First-principles data

According to PBEsol, hexagonal N1 Ta1 (P6$_3$mc) (remark: doubtful) has a mean Fermi velocity of 3.117 10⁵ m/s.
According to PW91, InSn3 (Fm-3m) (remark: doubtful) has a mean Fermi velocity of 10.71 10⁵ m/s.
According to PBEsol, B2 MnPd (Pm-3m) (remark: not the ground state; doubtful) has a mean Fermi velocity of 4.860 10⁵ m/s.
According to rSCAN, LiRhPtBi (F-43m) (at 9 GPa) has a mean Fermi velocity of 3.503 10⁵ m/s.